rutile-type TiO2–ZrO2 superlattice with (001) interfaces, 1 and 1 cation planes in turn, stress-free, space group Cmc21 by HSE06 on r2SCAN+rVV10 geometries (remark: not checked against measurements) → calculated band gap 4.21 eV
H2O2 adsorbed on Cu(111) by detailed balance with unit sticking on optB88-vdW//rev-vdW-DF2 (remark: the same calculation in rev-vdW-DF2 missed its lab check on binding energies) → log10 of the desorption rate constant in s⁻¹ (200 °C) 11.1, log10 of the desorption rate constant in s⁻¹ (300 °C) 11.7, log10 of the desorption rate constant in s⁻¹ (400 °C) 12.1
polar Pca2₁ ZrO2 with cation-site fractions of 6.25% La and 6.25% Ta, zero stress, single Zr28La2Ta2O64 SQS, single domain, axis 1 ∥ long axis, axis 3 ∥ P (fluorite reference) by LDA (remark: not checked against measurements) → elastic constant C44 83 GPa, elastic constant C55 85 GPa, elastic constant C66 121 GPa
pair of neutral Rb and Sr atoms in vacuum, best candidate found for the electronic ground state by scalar-relativistic r2SCAN → highest occupied orbital energy (0.7 Å apart) -2.83 eV, highest occupied orbital energy (0.8 Å apart) -2.82 eV, highest occupied orbital energy (0.9 Å apart) -2.90 eV, highest occupied orbital energy (1 Å apart) -3.09 eV, highest occupied orbital energy (1.1 Å apart) -3.07 eV, highest occupied orbital energy (1.2 Å apart) -3.22 eV
otherwise H-covered 4H-SiC(11-20), reaction SiH2(g) → SiH2* (addition to dangling bonds; the Si atom bridges the two sites) at two bonded surface atoms (bare Si and bare C), 1.07 nm² cell by HSE06-D3(BJ)//r2SCAN+rVV10 (remark: not checked against measurements; a structure isn't fully relaxed) → reaction energy (from the separated reactants to the product) -3.64 eV
tetragonal Te4Zr5 in #87, at the r2SCAN equilibrium geometry by HSE06 + Boltzmann transport with a constant mean free path (remark: the same calculation in r2SCAN missed its lab check) → apparent carrier density from the size of the mean Hall coefficient at 295 K 4.75 ×10²² cm⁻³, Hall mobility at 295 K per nm of mean free path 0.525 cm²/(V s)
fragmentation of surface-bound Mo(HCl)(NH)Cl into surface-bound Mo(NH)Cl and HCl on the (001) face of beta-Mo2N terminated by molybdenum and nitrogen by RPBE//rev-vdW-DF2 (remark: this method puts whole depositions too far uphill) → reaction energy (each species adsorbed separately) 0.05 eV
gaseous Pb(OEt)2 by ωB97M-V//PBE0-D3(BJ) → ground-state spin multiplicity 1